DFT results

## Sn2Ge3SeTe4 (Cm), neutral Te vacancy (site 2 of 4), 30-atom cell, from the pure elements
HSE06 results
remark: doubtful: it includes the strain energy of another functional's geometry
defect formation energy: 2.4 eV

## Ni₃Mg₅O₈ (R-3m), neutral vacant O site (next to 3 Mg and 3 Ni), 32-atom supercell, elemental reference states
r2SCAN results
defect formation energy: 5.8 eV

## TiRb₂BrI₅ (I4mm), neutral antisite I on the Br sublattice, 36-atom supercell, elemental reference states
r2SCAN results
defect formation energy: 0.6 eV

## ordered Mg₀.₄Cd₀.₂Zn₀.₄O (C2), neutral vacant Zn site, 30-atom supercell, elemental reference states
BLYP results
remark: doubtful: it includes the strain energy of another functional's geometry
defect formation energy: 6.2 eV

## B₆P₂AsSb₃ (P3m1), neutral antisite P on the As sublattice, 48-atom supercell, elemental reference states
r2SCAN results
defect formation energy: -0.4 eV

## RuNb₂Si₂ (C2/m), neutral antisite Si on the Nb sublattice, 30-atom supercell, elemental reference states
PBEsol results
defect formation energy: 1.8 eV

## W2Mo2SSe7 (P3m1), neutral Se vacancy (site 1 of 7), 36-atom cell, from the pure elements
r2SCAN+D3(BJ) results
defect formation energy: 3.2 eV

## NiRe2O8 (P-3m1), neutral O vacancy (1-fold site), 33-atom cell, from the pure elements
r2SCAN results
remark: doubtful: it includes the strain energy of another functional's geometry
defect formation energy: 3.8 eV

## Sc₄As₃Se (Cmmm), neutral vacant Se site, 32-atom supercell, elemental reference states
SG4 results
remark: doubtful: it includes the strain energy of another functional's geometry
defect formation energy: 4.1 eV

## Si5C (P-3m1), neutral Si vacancy (site 2 of 5), 36-atom cell, Si-rich
MS2 results
remark: doubtful: it includes the strain energy of another functional's geometry
defect formation energy: 2.8 eV

## VK₂FCl₄ (P4/mmm), neutral vacant K site, 32-atom supercell, elemental reference states
PBEsol results
defect formation energy: 3.4 eV

## Ga₂RuV₅ (P-4m2), neutral antisite Ga on the vanadium sublattice (site 1 of 2), 32-atom supercell, elemental reference states
HSE06 results
remark: doubtful: it includes the strain energy of another functional's geometry
defect formation energy: 0.1 eV

## CuCo₆Ti₅ (C2/m), neutral vacant Co site (14-fold site), 24-atom supercell, elemental reference states
PBEsol results
defect formation energy: 1.2 eV

## Ge₆SSe₄Te (P1), neutral Te self-interstitial, 24-atom supercell, elemental reference states
PET-MAD-S 1.6 (machine-learned potential) results
defect formation energy: 1.6 eV

## Ga₂Cu₂Y (I4/mmm), neutral vacant Cu site, 25-atom supercell, elemental reference states
r2SCAN results
defect formation energy: 0.8 eV

## Ga₃In₃As₄Sb₂ (Pm), neutral vacant In site (site 3 of 3), 24-atom supercell, elemental reference states
r2SCAN+D3(BJ)-ATM results
remark: doubtful
defect formation energy: 2.4 eV